Computed values

| Crystal | Space group | System | Functional | Formation energy [eV] |
|---|---|---|---|---|
| delta′-niobium nitride | P6₃/mmc | neutral native N interstitial, 36-atom simulation cell, N-rich chemical potentials | r²SCAN | 4.26 |